compound & symmetry & method & formation energy [eV per atom] \\
\hline
Ca2Au5Ga3 & P-4m2 & r2SCAN & -0.53 \\